adsorbate-free Cu(111) against model SiOCH (methylated a-SiO₂, 2.8 Si-bound CH₃ and 1.4 OH per square nanometre), initial uptake of RuO4 after the inhibitor methanethiol (100 Pa; a layer with a one-molecule gap in each cell wherever it stays), at 10 Pa precursor by transition-state theory on r²SCAN+rVV10 (no better than guessing on published processes) (remark: this method missed its lab check on sticking probabilities; first steps on ideal surfaces, not a film's selectivity; one patch of a glass that a learned potential made; the slab may have a lower form; this approach missed its lab check on selectivity) -> log10 of the uptake rate on Cu(111) over that on SiOCH (150 °C) 13.2